We ran RPBE//rev-vdW-DF2 on the reaction CH3C* → CH2C* + H* on Ru/Si-terminated CsCl-type RuSi(110) and found that its ETS − EIS, with the adsorbed reactant as initial state is 0.60 eV. When SiClOH(a) → OH(a) + SiCl(a) at the Si-terminated WSi2(112) surface, tetragonal polymorph is calculated with optB88-vdW//rev-vdW-DF2 (remark: the same calculation in rev-vdW-DF2 missed its lab check), the ETS − EIS, with the adsorbed reactant as initial state is 0.43 eV. We ran RPBE//rev-vdW-DF2 on the reaction Ta(CH3O)* → Ta* + CH3O* on N-terminated ε-TaN(10-11) and found that its ETS − EIS, with the adsorbed reactant as initial state is 1.42 eV. When the reaction CO2* → CO* + O* on Ni-terminated δ-Ni2Si(100) (axes b < a < c) is calculated with r²SCAN+rVV10//rev-vdW-DF2 (remark: the same calculation in rev-vdW-DF2 missed its lab check), the ETS − EIS, with the adsorbed reactant as initial state is 0.63 eV and the transition-state energy relative to the gas-phase reactant is -0.02 eV. We ran rev-vdW-DF2 on the reaction W(N(CH3)2)* → W(CH3NCH2)* + H* on W(110) (remark: this method missed its lab check) and found that its ETS − EIS, with the adsorbed reactant as initial state is 0.72 eV. When the reaction Ti(CH3)(NH3)Cl3* → Ti(CH3)Cl3* + NH3* on N/Ti-terminated TiN(100) is calculated with optB88-vdW//rev-vdW-DF2 (remark: the same calculation in rev-vdW-DF2 missed its lab check; only an estimate, as no saddle converged), the ETS − EIS, with the adsorbed reactant as initial state is 0.74 eV. We ran rev-vdW-DF2 on the reaction CH3CH2OH* → CH3CH2O* + H* on Co(0001) (remark: this method missed its lab check) and found that its ETS − EIS, with the adsorbed reactant as initial state is 0.73 eV and its transition-state energy relative to the gas-phase reactant is 0.09 eV. We ran RPBE//rev-vdW-DF2 on the elementary step RhCl(CO)2* + * → RhCl(CO)* + CO* on Rh(211) (remark: it probably has a faster way to split) and found that its ETS − EIS, with the adsorbed reactant as initial state is 0.01 eV and its transition-state energy relative to the gas-phase reactant is -2.62 eV. When SiN(ads) → N(ads) + Si(ads) on CoSi(100) (Co/Si termination) is calculated with optB88-vdW//rev-vdW-DF2 (remark: the same calculation in rev-vdW-DF2 missed its lab check; the saddle has no imaginary mode on a rigid slab), the ETS − EIS, with the adsorbed reactant as initial state is 0.92 eV. When HfNBr2* dissociation to HfBr2* and N* on HfN(100) with mixed Hf/N termination is calculated with rev-vdW-DF2 (remark: this method missed its lab check; the program warned about an electronic state), the ETS − EIS, with the adsorbed reactant as initial state is 3.12 eV. We ran RPBE//rev-vdW-DF2 on the reaction Al(dmap)(CH3)* → Al(dmap)* + CH3* on Cu(111) (dmap: 1-dimethylamino-2-propoxide) and found that its ETS − EIS, with the adsorbed reactant as initial state is 0.62 eV. When AlF2(ads) → AlF(ads) + F(ads) on NiAl(110) with mixed Al/Ni termination is calculated with rev-vdW-DF2 (remark: this method missed its lab check), the ETS − EIS, with the adsorbed reactant as initial state is 0.82 eV. When SiI2CH3(ads) → SiICH3(ads) + I(ads) on TiSi(210) (Si termination, b < c < a setting) is calculated with RPBE//rev-vdW-DF2, the ETS − EIS, with the adsorbed reactant as initial state is 0.06 eV. We ran rev-vdW-DF2 on *SiH3CH3 → *SiH2CH3 + *H on CoSi2(111) (Si-terminated) (remark: this method missed its lab check) and found that its ETS − EIS, with the adsorbed reactant as initial state is 0.40 eV and its transition-state energy relative to the gas-phase reactant is 0.12 eV. We ran rev-vdW-DF2 on the reaction cyclo[C(CH3)CH2CH2CHCH]* → MeCpH* + H* on Ru(0001) (MeCpH: 1-methylcyclopentadiene) (remark: this method missed its lab check) and found that its ETS − EIS, with the adsorbed reactant as initial state is 0.38 eV. When the reaction CH3CHC* → CH2CHC* + H* on Si-terminated NiSi2(111) is calculated with optB88-vdW//rev-vdW-DF2 (remark: the same calculation in rev-vdW-DF2 missed its lab check), the ETS − EIS, with the adsorbed reactant as initial state is 1.06 eV.